Computed values

DD-RSH-CAM run on NaBrF₂ (#194), at 4 gigapascals finished: calculated smallest direct gap = 5.504 eV
BEEF-vdW run on PdAgO₂ (#47), biaxially strained by +2% in the (001) plane finished: density of states within about 0.2 eV of the Fermi energy = 0.458 states/eV per atom, mean magnitude of the group velocity on the Fermi surface = 3.081 10⁵ m/s, strain energy per atom = 4.364 meV per atom, average in-plane stress (σ_xx + σ_yy)/2 (tensile > 0) = 2.620 GPa